Calculated properties

Formula; Space group; Case; Method; Volume per atom [Å^3/atom]
Mn6N2NiPt; P4/mmm, #123; (001) biaxial strain, ε = +2.4%; r2SCAN+rVV10; 10.5